pristine (110) facet of Ta, ordered monolayer of the carboxylic acid C12H24O3 (R-COOH → RCOO* + ½ H2, R = 11-hydroxyundecyl) by BEEF-vdW on rev-vdW-DF2 geometries (remark: not checked against measurements; a small difference, which magnifies errors; at one density or more, a carboxylate has bent over, and binds through its carbon too) => ΔE per added molecule (3.72 → 4.35 molecules/nm², ΔE < 0 favorable) -3.1 eV, ΔE per added molecule (4.35 → 5.21 molecules/nm², ΔE < 0 favorable) -2.8 eV
clean GaN(10$\bar{1}$0) surface, ordered monolayer of the phosphonic acid C11H25O4P (R-PO(OH)2 → RPO3H* + H*, R = 11-hydroxyundecyl, H* on a surface anion) by rev-vdW-DF2 (remark: not checked against measurements; a small difference, which magnifies errors; at one density or more, protons moved, so the layer isn't quite the equation's product) => ΔE per added molecule (2.43 → 3.04 molecules/nm², ΔE < 0 favorable) -6.6 eV, ΔE per added molecule (3.04 → 4.06 molecules/nm², ΔE < 0 favorable) -2.7 eV
pristine (110) surface of rutile GeO$_{2}$, ordered monolayer of the alcohol C12H26O (R-OH → RO* + H*, R = dodecyl, H* on a surface anion) by rev-vdW-DF2 (remark: not checked against measurements; sensitive to the slab's thickness; a small difference, which magnifies errors; at one density or more, protons moved, so the layer isn't quite the equation's product) => ΔE per added molecule (2.80 → 3.74 molecules/nm², ΔE < 0 favorable) -2.3 eV, ΔE per added molecule (3.74 → 4.20 molecules/nm², ΔE < 0 favorable) -0.9 eV
bare RuO2(110), ordered monolayer of the carboxylic acid C5H10O2 (R-COOH → RCOO* + H*, R = butyl, H* on a surface anion) by rev-vdW-DF2 (remark: not checked against measurements; r2SCAN+rVV10's magnetism here may be an artefact; a small difference, which magnifies errors; at one density or more, without spin, though the layer may be magnetic) => ΔE per added molecule (2.55 → 3.40 molecules/nm², ΔE < 0 favorable) -1.4 eV